First-principles data

## Al8C3N4 (space group R-3m), O on the N site (site 2 of 2), 1 in 12
PBEsol results
remark: doubtful
substitutional energy: -0.83 eV

## Ca2PtGe3 (space group P6/mmm), La on the Ca site (next to 8 Ge and 4 Pt), 1 in 8
r2SCAN results
substitutional energy: -0.64 eV

## Bi2Ge3O9 (space group P6_3/m), Ag on the Bi site, 1 in 4
HSE06 results
substitutional energy: 5.93 eV

## BaLaRu2Ge2 (space group P4mm), Ag on the Ru site, 1 in 8
r2SCAN results
substitutional energy: 1.18 eV